Simulation summary

Calculations on Y3Au4Al4 (space group Immm) with r²SCAN yield a mean Bader charge (Y) of 1.72 e, a mean Bader charge (Au) of -2.21 e and a mean Bader charge (Al) of 0.92 e. Calculations on GdRb$_2$Se$_4$Y (space group P$\bar{3}$m1, no. 164) with r²SCAN+rVV10 yield a mean Bader charge (Rb) of 0.79 e, a mean Bader charge (Gd) of 1.87 e, a mean Bader charge (Y) of 1.98 e and a mean Bader charge (Se) of -1.36 e. Calculations on NScZnZr$_2$ (space group P4/mmm, no. 123) with r²SCAN yield a mean Bader charge (Sc) of 1.44 e, a mean Bader charge (Zr) of 1.21 e, a mean Bader charge (Zn) of -1.76 e and a mean Bader charge (N) of -2.12 e. Calculations on Co20Al3B6 (space group Fm-3m) with r²SCAN yield a mean Bader charge (Co) of -0.16 e, a mean Bader charge (Al) of 2.03 e and a mean Bader charge (B) of -0.49 e. With r²SCAN, we obtain for Au$_3$Ga$_4$InSr$_2$ (space group P$\bar{4}$m2, no. 115) a mean Bader charge (Sr) of 1.42 e, a mean Bader charge (Au) of -1.18 e, a mean Bader charge (In) of 0.07 e and a mean Bader charge (Ga) of 0.16 e. With r²SCAN, we obtain for BaMgInAl2 (space group Imm2) a mean Bader charge (Ba) of 1.18 e, a mean Bader charge (Mg) of 1.38 e, a mean Bader charge (In) of -1.51 e and a mean Bader charge (Al) of -0.53 e. With r²SCAN, we obtain for β-AsLiO$_6$U (space group P$\bar{1}$, no. 2) a mean Bader charge (Li) of 0.92 e, a mean Bader charge (U) of 3.09 e, a mean Bader charge (As) of 2.86 e and a mean Bader charge (O) of -1.15 e. With r²SCAN, we obtain for BMg$_3$Rh$_3$Zn$_2$ (space group P$\bar{6}$2m, no. 189) a mean Bader charge (Mg) of 1.60 e, a mean Bader charge (Rh) of -1.09 e, a mean Bader charge (Zn) of -0.69 e and a mean Bader charge (B) of -0.15 e. With r²SCAN+rVV10, we obtain for Fr$_2$Pt$_3$S$_4$ (space group Fmmm, no. 69) a mean Bader charge (Fr) of 0.83 e, a mean Bader charge (Pt) of 0.15 e and a mean Bader charge (S) of -0.53 e. Calculations on Ca$_3$Ga$_4$Ge$_2$ (space group C2/m, no. 12) with r²SCAN yield a mean Bader charge (Ca) of 1.39 e, a mean Bader charge (Ga) of -0.49 e and a mean Bader charge (Ge) of -1.11 e. Calculations on LaNi$_4$Sn$_2$Y (space group P$\bar{6}$m2, no. 187) with r²SCAN yield a mean Bader charge (La) of 1.44 e, a mean Bader charge (Y) of 1.69 e, a mean Bader charge (Ni) of -0.68 e and a mean Bader charge (Sn) of -0.22 e. Calculations on AtFeO$_6$Ra (space group P312, no. 149) with r²SCAN+U yield a mean Bader charge (Ra) of 1.75 e, a mean Bader charge (Fe) of 1.93 e, a mean Bader charge (At) of 3.29 e and a mean Bader charge (O) of -1.16 e. With r²SCAN, we obtain for NbTiVW (space group F$\bar{4}$3m, no. 216) a mean Bader charge (Ti) of 1.04 e, a mean Bader charge (Nb) of 0.10 e, a mean Bader charge (V) of 0.47 e and a mean Bader charge (W) of -1.61 e. With r²SCAN+rVV10, we obtain for ordered Cd$_{0.5}$Zn$_{0.5}$Se (space group I$\bar{4}$2d, no. 122) a mean Bader charge (Cd) of 0.81 e, a mean Bader charge (Zn) of 0.83 e and a mean Bader charge (Se) of -0.82 e. Calculations on TlAgInBr5 (space group C2/c) with r²SCAN+rVV10 yield a mean Bader charge (Tl) of 0.72 e, a mean Bader charge (Ag) of 0.51 e, a mean Bader charge (In) of 1.44 e and a mean Bader charge (Br) of -0.54 e. Calculations on Ba$_2$RhSb (space group Amm2, no. 38) with r²SCAN+rVV10 yield a mean Bader charge (Ba) of 1.15 e, a mean Bader charge (Rh) of -1.19 e and a mean Bader charge (Sb) of -1.11 e.